Simulation summary

Crystal & Space group & Theory & Bulk elastic modulus [GPa] & observed \\
\hline
Co3PdPt3 & R3 & PET-OMat-S (machine-learned potential) & 171 & - \\
hexagonal Sr$_{2}$NaAsI$_{2}$ & P-6m2 & PET-MAD-S 1.6 (machine-learned potential) & 26 & - \\
monoclinic SnZnO$_{3}$ & P2/c & MACE-MPA-0+D3(BJ) (machine-learned potential) & 131 & - \\
monoclinic Co$_{3}$PtSiGe$_{3}$ & Pm & SevenNet-l3i5 (machine-learned potential) & 157 & - \\
tetragonal ordered Sn$_{0.2}$Si$_{0.8}$C & I-4m2 & PET-MAD-S 1.6 (machine-learned potential) & 194 & - \\
monoclinic Na$_{3}$F$_{2}$Cl & C2/c & PET-MAD-S 1.6 (machine-learned potential) & 24 & - \\
2H-GaSb & - & PBEsol & 49 & GaSb (F-43m): bulk modulus = 57.92 GPa \\
L1₂-ordered AgPt$_{3}$ & - & PET-OMAD-S (machine-learned potential) & 219 & - \\
Al & - & PBE+D3 & 84 & bulk modulus = 75 GPa (adiabatic) \\
hexagonal Zn$_{5}$Sc & P6/mmm & MACE-MPA-0 (machine-learned potential) & 80 & - \\
Bi$_2$AlFeO$_6$ & R3, #146 & SevenNet-l3i5 (machine-learned potential) & 102 & - \\
trigonal Au$_{3}$RbSe$_{2}$ & P-3m1 & MACE-MPA-0 (machine-learned potential) & 9 & - \\